DFT results

| Formula | System | Functional | Remark | Result |
|---|---|---|---|---|
| amorphous Si46N32C26H28 (SiCN:H, [H] = 21 at.%) | reaction Si-H + HBr → Si-Br + H2 of one molecule with one Si-H bond, at one 1.5 Å bond picked as typical, with the attacked Si bonded to H at 1.50, C at 1.78, C at 1.82 and C at 1.97 Å, and the leaving H to 1 Si | transition-state theory on r2SCAN+rVV10 | not checked against measurements; the glass is a bond-switching model; other bonds change too; this glass's gap and easiest reactions may be those of defects; may be several orders of magnitude too high; no tunnelling or back reaction | intrinsic rate constant at 25 °C with the molecule in place at the bond (log10 of the value in s⁻¹) -7.9; log₁₀ of the pseudo-first-order rate constant per bond in s⁻¹, in equilibrium with gas at 1 bar and 25 °C -7.9 |
| a-ZnSnO3 | reaction Zn-O + H2O → Zn-OH + H-O of one molecule with one Zn-O bond, at one 1.99 Å bond picked as typical, with the attacked Zn bonded to 4 O, and the leaving O to 4 Zn at angles of 90°, 109° and 113° to the bond, with the molecule beside it, before it reacts | r2SCAN+rVV10 | a learned potential made the glass; other bonds change too | Zn···O separation of the attacked centre and the leaving atom 1.97 Å; separation between the Zn under attack and the incoming molecule's O 3.54 Å; distance between the O of the molecule and the transferred H 1.01 Å; distance of the transferred hydrogen atom from the leaving oxygen atom 2.90 Å |
| the reaction Al(C2H5)2(Cp)* → Al(C2H5)2* + (Cp)* on Al/Ru-terminated RuAl(110) | - | RPBE//rev-vdW-DF2 | - | transition-state level on the energy profile, with the gas-phase reactant as zero -0.78 eV |
| amorphous In-Ga-Zn-O (In:Ga:Zn = 10:1:1) | In atom (bonded to 5 O at 2.06 to 2.26 Å), defect-free, quenched sample 7 | HSE06 on r2SCAN geometries | such values missed their lab check, which had only other elements; a learned potential made the glass; the sign means little, as η is near 1 | indium-115 quadrupolar coupling C_Q 216 MHz |
| P-4m2 phase of InAlP2 in which magnesium substitutes for 12.5% of the aluminum atoms (1.4×10²¹ dopants per cm³) | ordered alloy, periodic array of neutral dopants, at the undoped r2SCAN lattice | r²SCAN | the same calculation in HSE06 missed its lab check | SOC correction to m*_opt for the undoped host with rigid bands filled to the same hole density 4 % |
| isolated Mn_ad on Ag(111) (biaxial tension, ε = 3%) | - | r2SCAN+rVV10 | - | nearest-neighbour distance to Ag at the preferred adsorption site 2.66 Å; adatom height at the lowest-energy site, relative to the outermost atom of the clean surface 1.98 Å; Bader charge q in the most favorable site 0.55 e; magnitude of the adatom's Hirshfeld magnetic moment (spin only) at the lowest-energy site 4.98 Bohr magnetons; E_hcp − E_fcc 0.003 eV |
| the reactant complex of the gas-phase protolysis NbH3Cp2 + HCl → NbH3CpCl + CpH | singlet | ωB97X-D3(BJ) | - | entropy with respect to the infinitely separated reactants (298 K, 1 bar) -128.3 J/(mol K); Hirshfeld fragment charge (first reactant) 0.07 e |
| heterobilayer of PtSSe over GaS, AbbA BcA stacked, with the PtSSe layer's S, Pt and Se planes in that order going up | sites lettered from the bottom, anions in capitals, strained to a common lattice | optB86b-vdW | not checked against measurements | valence band maximum with respect to the top-surface vacuum level -5.384 eV; conduction band edge Ec relative to the vacuum level on the upper side -4.216 eV |